DFT results

r2SCAN+rVV10 predicts that Cl<sub>6</sub>TaTl<sub>2</sub> (space group C2/m) has a theoretical band gap of 0.38 eV.
r²SCAN predicts that the (001) surface of Fe<sub>2</sub>OTe<sub>3</sub>Zn<sub>2</sub> (space group P-4m2) (half a plane of Te termination above Zn, from the bulk band edges) has an electron affinity (EA) of 4.34 eV.
HSE06 gives sulfur-site nitrogen in 1T-zirconium disulphide (remark: further charges may be stable) a trap level E<sub>t</sub> − E<sub>v</sub> (+1/-1) of 0.06 eV and a trap depth E<sub>c</sub> − E<sub>t</sub> (+1/-1) of 1.62 eV.
r2SCAN+U gives the (24-1) surface of O<sub>4</sub>WZn<sub>2</sub> (space group C2/c) (half a plane of O termination above Zn, ZnWO<sub>2</sub>, half a plane of O and 2 O) an outward displacement of the outermost O atoms relative to the slab centre of 0.13 Å.
r²SCAN gives the (010) surface of rubidium metavanadate (space group Pbcm) (O termination above Rb) a γ<sub>surf</sub> of 0.26 J/m^2.
r2SCAN+rVV10 with HSE06 band edges predicts that a vacant tellurium site in Al<sub>2</sub>BaTe<sub>4</sub> (space group P4/nbm) (remark: further charges may be stable) has a trap level E<sub>t</sub> − E<sub>v</sub> (+2/0) of 0.81 eV and a trap depth E<sub>c</sub> − E<sub>t</sub> (+2/0) of 1.44 eV.
r²SCAN gives the (21-31) surface of O<sub>12</sub>Y<sub>6</sub>Zr (space group R-3) (3 O termination above O) an occupied surface-state level above the bulk VBM of 0.19 eV and a mean tensile surface stress (τ<sub>11</sub> + τ<sub>22</sub>)/2 of 0.9 N/m.
r2SCAN+rVV10 with HSE06 band edges predicts that a sulfur antisite on the germanium site in GeS<sub>3</sub>Sn (space group P2<sub>1</sub>/c) (in the growth that favours it most) has a formation energy at the VBM for charge state +2 of 1.92 eV, a formation energy at the VBM for charge state +1 of 2.63 eV, a formation energy at the VBM for charge state 0 of 3.07 eV, a formation energy at the VBM for charge state -1 of 3.74 eV and a formation energy at the VBM for charge state -2 of 4.58 eV.
r2SCAN with HSE06 band edges gives Tb on Ca's site in CaBi2HfO6 (space group R3) (in the growth that favours it most) a midgap formation energy of 0.07 eV.
r²SCAN gives the (100) surface of As<sub>3</sub>Be<sub>2</sub>PSn<sub>2</sub> (space group C2) (half a plane of As termination above BeSn) a theoretical E<sub>g</sub>,surf of 0.46 eV.
DD-RSH-CAM predicts that a vacant oxygen site in ilmenite lithium metaniobate (remark: further charges may be stable) has a trap level E<sub>t</sub> − E<sub>v</sub> (+2/0) of 4.92 eV, a trap depth E<sub>c</sub> − E<sub>t</sub> (+2/0) of 1.92 eV, a trap level E<sub>t</sub> − E<sub>v</sub> (0/-1) of 5.59 eV, a trap depth E<sub>c</sub> − E<sub>t</sub> (0/-1) of 1.25 eV, a trap level E<sub>t</sub> − E<sub>v</sub> (-1/-2) of 5.71 eV and a trap depth E<sub>c</sub> − E<sub>t</sub> (-1/-2) of 1.13 eV.
r2SCAN with HSE06 band edges predicts that a vacant oxygen site in K2NiF4-type calcium orthosilicate (site 4c at 0 0.5 0) (remark: further charges may be stable) has a trap level E<sub>t</sub> − E<sub>v</sub> (+2/+1) of 3.30 eV, a trap depth E<sub>c</sub> − E<sub>t</sub> (+2/+1) of 2.83 eV, a trap level E<sub>t</sub> − E<sub>v</sub> (+1/0) of 3.69 eV and a trap depth E<sub>c</sub> − E<sub>t</sub> (+1/0) of 2.43 eV.
HSE06 predicts that oxygen-site chlorine in calcium dioxide (space group C2/c) has a trap level E<sub>t</sub> − E<sub>v</sub> (+1/0) of 1.40 eV, a trap depth E<sub>c</sub> − E<sub>t</sub> (+1/0) of 3.77 eV, a trap level E<sub>t</sub> − E<sub>v</sub> (0/-1) of 1.89 eV and a trap depth E<sub>c</sub> − E<sub>t</sub> (0/-1) of 3.28 eV.
r²SCAN predicts that the (001) surface of calcium metagermanate wollastonite (O termination above Ca and GeO, from the bulk band edges) has an electron affinity (EA) of 2.30 eV.
r²SCAN predicts that the (311) surface of Mg5In5Ga2 (space group C2/m) (ending in Mg5In5Ga2 over Mg5In5Ga2) has a mean tensile surface stress (τ<sub>11</sub> + τ<sub>22</sub>)/2 of 1.0 N/m.
HSE06 predicts that the point defect N_{O} in BaNiO2 (barium nickel oxide) (space group Cmcm) has a trap level E<sub>t</sub> − E<sub>v</sub> (0/-1) of 1.35 eV and a trap depth E<sub>c</sub> − E<sub>t</sub> (0/-1) of 1.33 eV.
r2SCAN+rVV10 with HSE06 band edges gives tellurium-site antimony in BiSiTe<sub>3</sub> (space group R-3) (in the growth that favours it most) a midgap formation energy of 0.29 eV.
r²SCAN predicts that the (10-11) surface of O<sub>2</sub>RbY (space group R-3m) (half a plane of Rb termination above O) has an outward displacement of the outermost Rb atoms relative to the slab centre of 0.72 Å.
r2SCAN+rVV10 gives the (20-1) surface of Ag2In2SeS3 (space group C2) (ending in Ag over S, from the bulk band edges) an E<sub>vac</sub> − E<sub>VBM</sub> of 5.77 eV.
r²SCAN gives the (120) surface of βII-lithium zinc orthosilicate (Li termination above O, Zn, half a plane of O and LiO) an occupied surface-state level above the bulk VBM of 0.24 eV and a mean tensile surface stress (τ<sub>11</sub> + τ<sub>22</sub>)/2 of -0.1 N/m.
HSE06 gives W on Ta's site in MgTa2O6 (space group Pbcn) a trap level E<sub>t</sub> − E<sub>v</sub> (-2/-3) of 5.42 eV and a trap depth E<sub>c</sub> − E<sub>t</sub> (-2/-3) of 0.33 eV.
r²SCAN predicts that the (112) surface of AgCu<sub>2</sub>PS<sub>4</sub> (space group I-42m) (S termination above AgCu<sub>2</sub>P and, on the other side, 2 S termination above S) has a mean surface energy γ of 0.37 J/m^2 and an azimuthally averaged mean surface stress (tensile > 0) of 0.2 N/m.
r2SCAN+U gives the (100) surface of iron(III) tellurate (space group P4<sub>2</sub>/mnm) (3 O termination above Fe<sub>2</sub>Te) an outward displacement of the outermost O atoms relative to the slab centre of 0.09 Å.
r²SCAN predicts that the (010) surface of β-ditin pyrophosphate (space group P-1) (Sn termination above O) has an outward displacement of the outermost Sn atoms relative to the slab centre of -0.45 Å.